GaEt3 adsorbed on bare monoclinic HfO2(001), coverage 0.95 × 10¹⁴ cm⁻², molecular state / RPBE-D3//r2SCAN+rVV10 (remark: not checked against measurements; the surface is metastable, as it has a lower form) / ΔE_ads (negative means binding): -1.37 eV
AlH(CH3)2 adsorbed on Al-terminated γ-TiAl(110) precovered with 17.5 Al per nm², 1.37 nm² cell / RPBE//rev-vdW-DF2 (remark: the same calculation in rev-vdW-DF2 missed its lab check on clean surfaces; an adsorbed state may be short-lived) / binding energy to the surface (negative if bound): -0.85 eV / E_ads − E_ads(clean surface), positive if weaker: 0.00 eV